Calculated properties

Task: estimate the r²SCAN result for (Zn, Zr) co-doped layered hexagonal AlN with 8.33% Zn and 8.33% Zr on the cation sites, layers held flat (clamped to the wurtzite phase's (0001) plane at +1% biaxial strain, one quasi-random Al40Zn4Zr4N48 cell) (remark: the same calculation in HSE06 missed its lab check).
Answer: calculated energy band gap (counting any defect levels) 2.21 eV

Q: What does HSE06 on r²SCAN+rVV10 geometries give for Li+P co-substituted AlN in the zinc blende structure (cation site fractions: Li 16.7%, P 16.7%) (stress-free, one quasi-random Al32Li8P8N48 cell) (remark: this method missed its lab check)?
A: The calculated energy band gap (counting any defect levels) is 2.64 eV.

Task: estimate the optB86b-vdW result for a bilayer of H-WSeTe (Se-W-Te from the bottom) in AbA CbC stacking (sites lettered from the bottom, anions in capitals) (remark: not checked against measurements).
Answer: calculated energy band gap 0.89 eV

Task: estimate the r²SCAN result for Mg+Ge co-substituted AlN in the zinc blende structure (cation site fractions: Mg 16.7%, Ge 16.7%) (stress-free, one quasi-random Al32Mg8Ge8N48 cell) (remark: the same calculation in HSE06 missed its lab check).
Answer: calculated energy band gap (counting any defect levels) 3.11 eV

Q: What does HSE give for anion-substituted t-phase ZrO2 (P42/nmc) with 1.56% N and 1.56% Cl on anion sites (stress-free, Zr32O62NCl cell) (remark: not checked against measurements; the tetragonal cell is distorted, and is tetragonal only on average)?
A: The calculated energy band gap (counting any defect levels) is 5.34 eV.

Task: estimate the r²SCAN+rVV10 result for a parallel bilayer of Sb2Te3 in AbCaB AbCaB stacking (sites lettered from the bottom, anions in capitals) (remark: not checked against measurements).
Answer: calculated energy band gap 0.66 eV

Q: What does HSE06 on r²SCAN+rVV10 geometries give for rock salt AlN with As on 8.33% of the anion sites (stress-free, Al48N44As4 cell) (remark: this method missed its lab check)?
A: The calculated energy band gap (counting any defect levels) is 2.27 eV.

Task: estimate the HSE06 on r²SCAN+rVV10 geometries result for a bilayer of MoSiGeN4 (N-Si-N-Mo-N-Ge-N from the bottom) on MoSi2N4 in AbBcBbA BaAcAaB stacking (sites lettered from the bottom, anions in capitals, strained to a common lattice) (remark: not checked against measurements).
Answer: calculated energy band gap 2.08 eV

Task: estimate the HSE06 on r²SCAN+rVV10 geometries result for Hf0.5Zr0.5O2 (polar orthorhombic Pca2₁) doped with Er on 6.25% of the cation sublattice and charge-balanced by vacancies on 1.56% of O sites ((111) film at +2% biaxial strain, one quasi-random Hf15Zr15Er2O63 cell, uniform polarization reversal through the tetragonal structure) (remark: 4f levels left out).
Answer: calculated energy band gap (at the transition state) 5.18 eV

Task: estimate the HSE06 on r²SCAN+rVV10 geometries result for Y-doped wurtzite AlN with Y on 16.7% of cation sites, confined to alternate (0001) planes (stress-free, Al40Y8N48 cell, lowest unconstrained path found for polarization reversal in 48 formula units).
Answer: calculated energy band gap (at the transition state) 3.97 eV

Q: What does HSE06 on r²SCAN+rVV10 geometries give for perovskite CaTiO3 with 1 Bi and 1 Na both substituting for Ca per 8 formula units (lowest arrangement found, stress-free, space group Pm) (remark: not checked against measurements)?
A: The calculated energy band gap is 3.41 eV.

Task: estimate the GGA-PBEsol result for (Y, Nb)-codoped t-HfO2 (P42/nmc) with dopants on 6.25% and 6.25% of cation sites, respectively (clamped to the polar phase's (001) plane at -2% biaxial strain, in its own lowest orientation, one quasi-random Hf28Y2Nb2O64 cell) (remark: not checked against measurements; the tetragonal cell is distorted, and is tetragonal only on average).
Answer: calculated energy band gap (counting any defect levels) 3.34 eV

Task: estimate the HSE06 on r²SCAN+rVV10 geometries result for tetragonal (P42/nmc) ZrO2 with Zn on 3.12% of the cation sites and W on 3.12% of the cation sites (stress-free, one quasi-random Zr30ZnWO64 cell) (remark: not checked against measurements).
Answer: calculated energy band gap (counting any defect levels) 4.48 eV

Task: estimate the HSE06 on r²SCAN+rVV10 geometries result for GaN (wurtzite), Be content 25% and Ge content 25% of cation sites (stress-free, one quasi-random Ga24Be12Ge12N48 cell, uniform polarization reversal through the layered hexagonal structure).
Answer: calculated energy band gap (at the transition state) 1.90 eV

Q: What does HSE06 on r²SCAN+rVV10 geometries give for ZB Al0.75Sc0.25N:Hf,C (2.08% of cations replaced by Hf, 2.08% of anions by C) (stress-free, one quasi-random Al35Sc12HfCN47 cell) (remark: this method missed its lab check)?
A: The calculated energy band gap (counting any defect levels) is 3.27 eV.

Q: What does rev-vdW-DF2 with spin-orbit coupling give for a 6-layer stack of BN in Ab Ca Ab Ca Ab Bc stacking (sites lettered from the bottom, anions in capitals) (remark: not checked against measurements)?
A: The calculated energy band gap is 4.22 eV.

Task: estimate the HSE06 on r²SCAN+rVV10 geometries result for HfO2 (polar orthorhombic Pca2₁) doped with Ag on 6.25% of the cation sublattice and charge-balanced by vacancies on 4.69% of O sites (stress-free, one quasi-random Hf30Ag2O61 cell, uniform polarization reversal with oxygen crossing the cation planes, through Pbcm).
Answer: calculated energy band gap (at the transition state) 3.72 eV

Task: estimate the HSE06 on r²SCAN+rVV10 geometries result for wurtzite-structure ZnO with 8.33% of its cation sites occupied by Cd ((0001) film at -1% biaxial strain, one quasi-random Zn44Cd4O48 cell, uniform polarization reversal through the layered hexagonal structure).
Answer: calculated energy band gap (at the transition state) 2.71 eV

Task: estimate the HSE06 on r²SCAN+rVV10 geometries result for the perovskite phase of KNbO3 ((110) film at +2% biaxial strain, space group Cm) (remark: not checked against measurements; functionals give different space groups; one mode may be slightly unstable).
Answer: calculated energy band gap 3.61 eV

Q: What does HSE06 on r²SCAN+rVV10 geometries give for magnesium- and niobium-codoped HfO2, space group Pbcn (No. 60), cation-site fractions 3.12% Mg and 6.25% Nb (stress-free, one quasi-random Hf29Nb2MgO64 cell) (remark: not checked against measurements)?
A: The calculated energy band gap (counting any defect levels) is 5.08 eV.

Q: What does HSE06 on r²SCAN+rVV10 geometries give for HfO2 (polar orthorhombic Pca2₁) doped with Gd on 6.25% of the cation sublattice and charge-balanced by vacancies on 1.56% of O sites ((001) film at -1% biaxial strain, one quasi-random Hf30Gd2O63 cell, uniform polarization reversal through the tetragonal structure) (remark: the tetragonal structure is distorted; 4f levels left out)?
A: The calculated energy band gap (at the transition state) is 5.29 eV.

Task: estimate the HSE result for Pca2₁ ZrO2 with Mg on 6.25% and Nb on 12.5% of the cation sites (stress-free, one quasi-random Zr26Nb4Mg2O64 cell) (remark: not checked against measurements).
Answer: calculated energy band gap (counting any defect levels) 4.59 eV

Q: What does HSE06 on r²SCAN+rVV10 geometries give for HfO2 (polar orthorhombic Pca2₁) doped with Y on 6.25% of the cation sublattice and charge-balanced by vacancies on 1.56% of O sites ((111) film at -3% biaxial strain, one quasi-random Hf30Y2O63 cell, lowest unconstrained path found for polarization reversal in 32 formula units) (remark: the saddle is unconfirmed)?
A: The calculated energy band gap (at the transition state) is 5.66 eV.

Task: estimate the HSE result for wurtzite Zn0.67Mg0.33O doped with In (4.17% of cation sites), charge-compensated by cation vacancies (2.08% of cation sites) (stress-free, one quasi-random Zn29Mg16In2O48 cell) (remark: this method missed its lab check).
Answer: calculated energy band gap (counting any defect levels) 2.74 eV